Calculated properties

compound & system & theory & remark & Maxwellian-averaged ionization rate coefficient at an electron temperature of 2 eV [m³/s] & Maxwellian-averaged ionization rate coefficient at an electron temperature of 3 eV [m³/s] & Maxwellian-averaged ionization rate coefficient at an electron temperature of 5 eV [m³/s] & Maxwellian-averaged ionization rate coefficient at an electron temperature of 10 eV [m³/s] \\
\hline
gaseous PtCl2 & name: platinum dichloride & binary-encounter-Bethe (BEB) theory on G0W0 levels//ωB97X-D3(BJ) & not checked against measurements & 2.7e-16 & 2.5e-15 & 1.7e-14 & 9.1e-14 \\
gaseous MoBr2(CO)2 & name: dibromodicarbonylmolybdenum & binary-encounter-Bethe (BEB) theory on G0W0 levels//ωB97X-D3(BJ) & not checked against measurements & 7.3e-16 & 5.4e-15 & 3.2e-14 & 1.5e-13 \\